DFT results

| Formula | Space group | System | Method | Theoretical smallest direct gap [eV] |
|---|---|---|---|---|
| C4H4O2 | P21 | at 1 GPa | GLLB-SC | 5.734 |